First-principles data

We ran BEEF-vdW on In7As3Sb4 (R3m, No. 160) (remark: doubtful: it includes the strain energy of another functional's geometry) and found that its formation energy is -0.12 eV/atom.
We ran TPSS on P_i^{0} in SrRh2P2 (I4/mmm, No. 139) (25-atom supercell, elemental reference states) (remark: doubtful: it includes the strain energy of another functional's geometry) and found that its defect formation enthalpy ΔHf is 1.42 eV.
We ran r2SCAN-L on Pb_Sn in a sheet of SnPt2Se6 (1 in every 4 substituted) and found that its calculated largest gap near EF is 1.351 eV and its calculated occupied-unoccupied gap is 1.351 eV.
We ran PBEsol on Cl_S in MgCu2SiSSe3 (Cm, No. 8) (1 in every 4 substituted) and found that its net magnetic moment of the simulation cell (spin only) is 0.999 μB and its maximum local spin moment is 0.202 μB.
When the (100) surface of Ta2Ni3 (P4/nmm) (9.4 Å film) is calculated with r2SCAN, the vacuum work function is 4.22 eV.
We ran r2SCAN+SOC on Hf3PTe3 (P2_1/m, No. 11) and found that its electronic density of states near the Fermi level (within about 0.4 eV) is 0.355 states/eV per atom.
When a (110)-oriented RuIr surface (I4_1/amd, No. 141) (8.1 Å thick film) is calculated with r2SCAN, the surface energy per unit area is 3.14 J/m².
We ran r2SCAN+D3(BJ)-ATM on a (100)-oriented TiVAl2 surface (I4/mmm, No. 139) (5.8 Å thick film) (remark: doubtful) and found that its spin polarisation of the electronic states near the Fermi level is -26.45 % and its maximum local spin moment is 2.065 μB.